Calculated properties

| Crystal | System | Method | Remark | Result |
|---|---|---|---|---|
| a-SiO<sub>2</sub> with 4.1 OH/nm² | etch step (*O)3Si(OH) + HF(g) + HF(g) → (*O)2SiF(OH) + *OH + HF(g) (HF breaking the Si-O back bond, with a second HF as the proton's relay), initial first coordination shell of one Si: four O neighbors at 1.60, 1.63, 1.64, 1.64 Å, in-plane cell area 1.45 nm² | ωB97M-V//r2SCAN+rVV10 | not checked against measurements; one patch of a glass that a learned potential made; one site of one small amorphous model; the surface is metastable, as it has a lower form | initial-state coadsorption energy E<sub>coads</sub> for both molecules (negative values indicate binding) -1.15 eV |
| OH/NH-terminated β-Si<sub>3</sub>N<sub>4</sub>(0001) (6.0 OH/nm², 6.0 NH/nm²) | etch step (*N)2(*NH)Si(OH) + H2O(g) + H2O(g) → (*N)2Si(OH)2···*NH2 + H2O(g) (H2O adding across the Si-N back bond (to *NH), with a second H2O as the proton's relay), simulation cell of 1.50 nm² | rev-vdW-DF2//r2SCAN+rVV10 | not checked against measurements; the surface is metastable, as it has a lower form | E(slab with both reactants co-adsorbed) − E(slab) − ΣE(isolated molecules) -1.20 eV; energy of the separated products relative to the separated reactants 1.02 eV; E(separated products) − E(separated reactants) at the best site found 0.91 eV; final-state energy relative to the separated reactants (products still adsorbed) 0.45 eV; desorption energy of the gas-phase product 0.57 eV |
| H-covered Ge(110) with one adatom bound to each topmost Ge | etch step (*Ge)(*GeH)2Ge(OH) + H2O(g) + H2O(g) → (*Ge)(*GeH)Ge(OH)2 + *GeH2 + H2O(g) (H2O breaking the Ge-Ge chain bond, with a second H2O as the proton's relay), simulation cell of 1.36 nm² | r2SCAN+rVV10 | not checked against measurements | E(slab with both reactants co-adsorbed) − E(slab) − ΣE(isolated molecules) -0.90 eV; energy of the separated products relative to the separated reactants 0.85 eV; final-state energy relative to the separated reactants (products still adsorbed) 0.53 eV; desorption energy of the gas-phase product 0.31 eV |
| Si<sub>0.5</sub>Ge<sub>0.5</sub>(100) with Si–OH and Ge–H on every dimer, alternating between the two sides of the row | etch step (*Ge)2(*GeH)Si(OH) + HF(g) + HF(g) → (*Ge)2(*GeH)SiF + HF(g) + H2O(g) (HF replacing OH, with a second HF as the proton's relay), Si site with initial bond lengths Si-O 1.66 Å and Si-Ge 2.39, 2.39, 2.46 Å, breaking the 1.66 Å bond, 1.22 nm² cell | HSE06-D3(BJ)//r2SCAN+rVV10 | not checked against measurements; one random arrangement of the alloy | E(slab with both reactants co-adsorbed) − E(slab) − ΣE(isolated molecules) -1.29 eV |
| amorphous Si<sub>2</sub>N<sub>2</sub>O surface bearing 1.7 NH<sub>2</sub> groups, 3.4 OH groups and 3.4 NH groups per square nanometer | etch step (*NH)2(*O)Si(OH) + HF(g) + HF(g) → (*NH)2(*O)SiF + HF(g) + H2O(g) (HF replacing OH, with a second HF as the proton's relay), Si site with initial bond lengths Si-O 1.62, 1.66 Å and Si-N 1.70, 1.73 Å, breaking the 1.62 Å bond, 1.18 nm² cell | rev-vdW-DF2//r2SCAN+rVV10 | not checked against measurements; one patch of a glass that a learned potential made; one site of one small amorphous model; the surface is metastable, as it has a lower form | E(slab with both reactants co-adsorbed) − E(slab) − ΣE(isolated molecules) -1.68 eV |
| Si(100)-(2×1):H with one H on each dimer atom | etch step (*Si)2(*SiH)SiH + H2O(g) + H2O(g) → (*Si)2SiH(OH) + *SiH2 + H2O(g) (H2O breaking the Si-Si dimer bond, with a second H2O as the proton's relay), surface area of 1.18 nm² per cell | ωB97M-V//r2SCAN+rVV10 | not checked against measurements | initial-state coadsorption energy E<sub>coads</sub> for both molecules (negative values indicate binding) -0.68 eV |